DFT results

formula	space group	functional	result	measured
Pt₂Ag₃	I4/mmm, tetragonal	SevenNet-0 (machine-learned potential)	elastic modulus C44 33.46 GPa; ν (Hill average) 0.412; polycrystalline longitudinal sound velocity 3.498 km/s; transverse sound velocity vt of the polycrystalline aggregate 1.354 km/s; Debye temperature derived from elastic moduli 178.3 K	-
wurtzite InAs	P63mc	GFN1-xTB (tight binding)	elastic modulus C44 11.06 GPa; ν (Hill average) 0.382; polycrystalline longitudinal sound velocity 3.568 km/s; transverse sound velocity vt of the polycrystalline aggregate 1.559 km/s; Debye temperature derived from elastic moduli 172.4 K	InAs (F-43m): Poisson's ratio = 0.3, longitudinal speed of sound = 4.35 km/s, transverse speed of sound = 2.35 km/s; InAs (sphalerite, F-43m): Debye temperature = 249 K
SnGeTe4	I-4	PET-MAD-S 1.6+D3(BJ) (machine-learned potential)	elastic modulus C44 19.76 GPa; Γ-point frequency of the computational cell's topmost phonon branch 232.8 cm⁻¹; ν (Hill average) 0.246; polycrystalline longitudinal sound velocity 2.508 km/s; transverse sound velocity vt of the polycrystalline aggregate 1.457 km/s; Debye temperature derived from elastic moduli 147.1 K	-
CdHg2Zn2Se5	I-4m2	DFT (PBEsol)	elastic modulus C44 26.04 GPa; ν (Hill average) 0.351; polycrystalline longitudinal sound velocity 3.494 km/s; transverse sound velocity vt of the polycrystalline aggregate 1.672 km/s; Debye temperature derived from elastic moduli 189.1 K	-